We ran rev-vdW-DF2 on atomic H adsorbed on Al-terminated RuAl(100) precovered with 1.9 dmbd per nm² (1.61 nm² cell, dmbd: 2,3-dimethylbutadiene) and found that its closest H(ads)–Ru(surf) contact is 1.63 Å.